DFT results

The band of the umbrella of CH3 bonded to Si (6 modes per cell) on amorphous SiO2 with 4.1 Si-CH3 per nm² (computational cell 1.5 nm² in area) was studied in PBEsol (remark: not checked against measurements; one small patch, and a learned potential made the glass; rough, from few k-points), where its absolute IR intensity A per cell (E ∥ surface, both directions summed) equals 190 km/mol.
The band of the antisymmetric C-H stretch of CH3 bonded to C (mixed with the antisymmetric C-H stretch of CH3 bonded to N; 8 modes per cell) at the reacting site after the step Hf(NEtMe)4 → Hf(NEtMe)3* + NEtMe* on bare Si(100), with buckled dimers (p(2×2)) (1.2 nm² cell) was studied in PBEsol (remark: not checked against measurements; the product may have lower forms; rough, from few k-points), where its absolute IR intensity A per cell (E ∥ surface, both directions summed) equals 200 km/mol.